Computed values

Calculations on Ta3Os (P4/mmm) with DFT (PBEsol) yield a V/N of 16.6 Å³ per atom. With DFT (PBEsol), we obtain for Li2NiCu9 (P-3m1) a V/N of 11.2 Å³ per atom. With DFT (PBEsol), we obtain for TiIrCuAl (F-43m) a V/N of 13.8 Å³ per atom. Calculations on CuGeAsSe (R3m) with PET-OMat-S (machine-learned potential) yield a V/N of 22.6 Å³ per atom. With DFT (PBEsol), we obtain for Ir8Co (I4/mmm) a V/N of 13.7 Å³ per atom. Calculations on HgAsP (R3m) with DFT (PBEsol) yield a V/N of 23.8 Å³ per atom. With DFT-LDA, we obtain for Hf3TiSe8 (P-3m1) a V/N of 22.1 Å³ per atom. With DFT (PBEsol), we obtain for Li3BiO4 (I-43m) a V/N of 10.2 Å³ per atom. Calculations on WMoS3Se (P2/m) with rVV10 yield a V/N of 19.3 Å³ per atom. With PET-MAD-S 1.6 (machine-learned potential), we obtain for Sr2Ag2ZrS5 (C2/m) a V/N of 22.6 Å³ per atom. Calculations on NiCo2Pt (P3m1) with PET-OMat-S (machine-learned potential) yield a V/N of 12.3 Å³ per atom. Calculations on ScSbSe3 (P21/m) with BEEF-vdW yield a V/N of 28.6 Å³ per atom.